Computed values

Crystal & Symmetry & Case & Theory & Result \\
\hline
Co$_7$Au & Fm$\bar{3}$m, cubic & - & DFT (PBEsol) & E$_{form}$ 0.14 eV/atom \\
211 MAX phase Ti$_2$AlC & - & uniaxial ε_[1$\bar{1}$00] = -3%, ε$_⊥$ = 0 & DFT-LDA & DOS within ~0.2 eV of E$_F$ 0.348 states/eV per atom; elastic strain energy 13.20 meV per atom; uniaxial tensile stress (negative in compression) -10.78 GPa \\